Calculated properties

According to revPBE+D3, Re2C in P63/mmc has an enthalpy of formation of -0.10 eV per atom. According to OFR2, 2H-GaS has an enthalpy of formation of -0.71 eV per atom. When it is measured, the formation enthalpy is -46.4 kcal/mol (298 K, combustion calorimetry). At the LAK level, CeRhIn5 in P4/mmm shows an enthalpy of formation of -0.57 eV per atom. According to revPBE, Cr2(SO4)3 in R-3 has an enthalpy of formation of -1.33 eV per atom. In the lab, it shows a formation enthalpy of -2950 kJ/mol (hexagonal, 298 K). At the r2SCAN+D4 level, BaCuB2O5 in C2 shows an enthalpy of formation of -2.42 eV per atom. At the r²SCAN level, bütschliite K2Ca(CO3)2 shows an enthalpy of formation of -2.18 eV per atom. At the r2SCANh level, marcasite CrSb2 shows an enthalpy of formation of -0.12 eV per atom. According to PBE+D3, η-TiNi3 has an enthalpy of formation of -0.52 eV per atom. In the lab, TiNi3 (P63/mmc) shows a formation enthalpy of -140.3 kJ/mol. At the r²SCAN level, rock-salt YN in Fm-3m shows an enthalpy of formation of -1.95 eV per atom. When it is measured, the formation enthalpy is -71.5 kcal/mol, or -1.55 eV/atom (fcc, 298 K). At the HSE level, CsCl-type ScCu shows an enthalpy of formation of -0.25 eV per atom. At the BEEF-vdW level, Li2In2GeS6 in Cc shows an enthalpy of formation of -0.80 eV per atom. According to r2SCANh, Ag5IO6 in R-3c has an enthalpy of formation of -0.26 eV per atom.